DFT results

Within PBEsol, the (0 1 0) LaIrAuAl5 surface [Imm2] (slab thickness = 11.0 Å) is found to have an electronic DOS in a window of about ±0.2 eV centered on the Fermi energy of 0.437 states/eV per atom.
A 2D form of AgBrCl [Cm] (layer count 1) was studied in HISS, where its electronic DOS in a window of about ±0.2 eV centered on the Fermi energy equals 0.849 states/eV per atom.
the (0 1 0) Au3Sb2 surface [Ibam] (slab thickness = 17.0 Å) was studied in PBEsol, where its electronic DOS in a window of about ±0.2 eV centered on the Fermi energy equals 0.442 states/eV per atom.
The (10-10) surface of Sc4Ni2ZnGa [R-3m] (3.9 Å film) was studied in r²SCAN, where its electronic DOS in a window of about ±0.2 eV centered on the Fermi energy equals 1.043 states/eV per atom.
A 2D form of Ge2Te3 [R-3m] (layer count 2) was studied in rev-vdW-DF2, where its electronic DOS in a window of about ±0.2 eV centered on the Fermi energy equals 0.661 states/eV per atom.
A (11-20)-oriented film of LaYCu2Si2 (~8 Å thick, indexed on the ordered crystal's axes, outermost Cu replaced by Ag) was studied in HSE06, where its electronic DOS in a window of about ±0.2 eV centered on the Fermi energy equals 0.210 states/eV per atom.
The (110) surface of Ta3W4Mo [P4/mmm] (4.5 Å film) was studied in r²SCAN, where its electronic DOS in a window of about ±0.2 eV centered on the Fermi energy equals 1.343 states/eV per atom.
Within HSE06, the (101) surface of Mg5Y [P4/mmm] (16.7 Å film) (remark: doubtful) is found to have an electronic DOS in a window of about ±0.2 eV centered on the Fermi energy of 0.550 states/eV per atom.
Within mBEEF, a (110)-oriented film of MgY2Sc (about 7 Å thick, with cadmium in place of the outermost magnesium) is found to have an electronic DOS in a window of about ±0.2 eV centered on the Fermi energy of 1.517 states/eV per atom.
SrPdP [P63/mmc] was studied in PBEsol, where its electronic DOS in a window of about ±0.2 eV centered on the Fermi energy equals 0.600 states/eV per atom, its G_H equals 34.76 GPa, its E_Hill equals 91.48 GPa, its elastic constant C11 equals 159.2 GPa, its elastic constant C12 equals 98.40 GPa and its elastic constant C13 equals 41.20 GPa.
Within v2-sregTM, a (11-20)-oriented film of SrAgCu (thickness t ≈ 11 Å) (remark: doubtful) is found to have an electronic DOS in a window of about ±0.2 eV centered on the Fermi energy of 0.420 states/eV per atom.
Within PBEsol, a (001)-oriented film of TiTa2Ge6 (~14 Å thick ({0001} of the parent hexagonal lattice), outermost Ta replaced by Nb) is found to have an electronic DOS in a window of about ±0.2 eV centered on the Fermi energy of 0.701 states/eV per atom.
Within r²SCAN, the (10-10) Y3PdZn3Si2 surface [P-62m] (slab thickness = 11.7 Å) is found to have an electronic DOS in a window of about ±0.2 eV centered on the Fermi energy of 0.462 states/eV per atom.
SrHgPb [P63mc] was studied in rev-vdW-DF2 (remark: doubtful), where its electronic DOS in a window of about ±0.2 eV centered on the Fermi energy equals 0.255 states/eV per atom.
Within HSE06, the (1 0 1) Nb2Pt surface [I4/mcm] (slab thickness = 8.0 Å) is found to have an electronic DOS in a window of about ±0.2 eV centered on the Fermi energy of 0.697 states/eV per atom.
Within PBEsol, the (10-10) Ti4Ru surface [R-3m] (slab thickness = 8.9 Å) is found to have an electronic DOS in a window of about ±0.2 eV centered on the Fermi energy of 1.274 states/eV per atom.
Within optB88-vdW, the (0 1 0) Fe4ZnGa surface [C2/m] (slab thickness = 6.0 Å) is found to have an electronic DOS in a window of about ±0.2 eV centered on the Fermi energy of 0.784 states/eV per atom, a spin polarization ratio near the Fermi energy of -36.59 % and a largest atomic spin magnetic moment of 2.610 μB.
Within HSE06, ScPd2Cu [I4/mmm] is found to have an electronic DOS in a window of about ±0.2 eV centered on the Fermi energy of 0.254 states/eV per atom and an average electron speed at the Fermi level of 8.213 10⁵ m/s.
A (10-10)-oriented film of Co2Ni2Cu (~8 Å thick, indexed on the ordered crystal's axes, outermost Ni replaced by Ir) was studied in r²SCAN, where its electronic DOS in a window of about ±0.2 eV centered on the Fermi energy equals 0.748 states/eV per atom, its spin polarization ratio near the Fermi energy equals -57.23 % and its largest atomic spin magnetic moment equals 2.132 μB.
the (10-10) Au2Ag7 surface [P-62m] (slab thickness = 6.9 Å) was studied in r2SCAN+SOC (remark: doubtful), where its electronic DOS in a window of about ±0.2 eV centered on the Fermi energy equals 0.247 states/eV per atom.
The (11-20) surface of Ni2SnSb [P-6m2] (5.9 Å film) was studied in OFR2, where its electronic DOS in a window of about ±0.2 eV centered on the Fermi energy equals 0.531 states/eV per atom.
Within MS-B86bl, a (100)-oriented film of Zr4PtCu (thickness t ≈ 10 Å) is found to have an electronic DOS in a window of about ±0.2 eV centered on the Fermi energy of 1.117 states/eV per atom.
Within AM05, the (010) surface of Y2PdCuAl4 [Amm2] (8.5 Å film) is found to have an electronic DOS in a window of about ±0.2 eV centered on the Fermi energy of 0.596 states/eV per atom.
Within PBEsol, the (0 1 0) IrPdGe2 surface [Pmn21] (slab thickness = 11.1 Å) is found to have an electronic DOS in a window of about ±0.2 eV centered on the Fermi energy of 0.515 states/eV per atom.
Within HSE06, the (0 0 1) Hf2V2C3 surface [C2/m] (slab thickness = 5.0 Å) is found to have an electronic DOS in a window of about ±0.2 eV centered on the Fermi energy of 0.588 states/eV per atom.
the (11-20) Mg7In2 surface [P-31m] (slab thickness = 8.3 Å) was studied in MS0 (remark: doubtful: the cells may differ in a second way, such as a distortion that only some of them made, so their differences needn't come from the stated change), where its electronic DOS in a window of about ±0.2 eV centered on the Fermi energy equals 0.335 states/eV per atom.
the (10-11) Ta5Nb2Ni6 surface [R-3m] (slab thickness = 8.3 Å) was studied in HISS, where its electronic DOS in a window of about ±0.2 eV centered on the Fermi energy equals 0.608 states/eV per atom.
The (001) surface of Sc5ZrRu6 [Immm] (20.2 Å film) was studied in r²SCAN, where its electronic DOS in a window of about ±0.2 eV centered on the Fermi energy equals 0.679 states/eV per atom.
Within r2SCAN+SOC, Y2RhSn [P21/m] is found to have an electronic DOS in a window of about ±0.2 eV centered on the Fermi energy of 0.444 states/eV per atom.
Within TM, the (11-20) HfTe surface [P-6m2] (slab thickness = 9.2 Å) is found to have an electronic DOS in a window of about ±0.2 eV centered on the Fermi energy of 0.602 states/eV per atom.
Within r²SCAN, the (11-20) Ti2CAs surface [R-3m] (slab thickness = 7.9 Å) is found to have an electronic DOS in a window of about ±0.2 eV centered on the Fermi energy of 0.361 states/eV per atom.
The (110) surface of HfIrSn [F-43m] (8.9 Å film) was studied in optB88-vdW, where its electronic DOS in a window of about ±0.2 eV centered on the Fermi energy equals 0.970 states/eV per atom.